crystal, symmetry, case, method, result, expt.
MgSc3Ru2, P4/mmm, -, r²SCAN, resistivity from phonons at 300 K (in the basal plane) 13.16 μΩ cm; resistivity from phonons at 300 K (along c) 10.23 μΩ cm; electron-phonon coupling constant λ 0.236; electrons' mean free path at 300 K 11.19 nm, -
RbLiNa2SeS, Imm2, -, GGA-PBEsol, hole mass (harmonic mean over directions) 0.769 m_e, -
TiSSe, P-3m1, -, HSE06+D3(BJ), calculated band gap 0.0 eV, -
AgCu5, Cmmm, -, PET-OMat-S (machine-learned potential), volume 13 Å³ per atom, -
ζ′-Au5Sn, -, -, r2SCAN-L, formation energy 0.0 eV per atom, "formation enthalpy = -34.8 kJ/mol (ζ′, hcp)"
black P, Cmce, -, optPBE-vdW, lowest optical phonon at the zone centre (negative if imaginary) 133.5 cm⁻¹, -
BaAu2O4, I41/a, "+2.4% uniaxial strain along [001], other dimensions held", HSE, calculated band gap 2.9 eV, -
AlSi5Mo2Ru4, I4/mmm, -, GGA-PBEsol, density of states within about 0.4 eV of the Fermi level 0.525 states/eV per atom; shear modulus (Hill average) 102.0 GPa; Young's modulus (Hill average) 269.6 GPa; elastic constant C11 380.0 GPa; elastic constant C12 205.7 GPa; elastic constant C13 169.7 GPa, -
MgZn3S3Se, R3m, -, mBJ, calculated smallest direct gap 3.617 eV, -
ordered In0.5Al0.5N, R-3m, +3.6% biaxial strain in the (0001) plane, r²SCAN, "energy relative to the unstrained cell 41.10 meV/atom; mean in-plane stress, positive in tension 16.72 GPa", -
MgSc4Zr, P4/mmm, -, HISS, calculated band gap 0.0 eV, -
LaLuNb2O8, Cm, -, HSEsol, calculated band gap 4.3 eV, -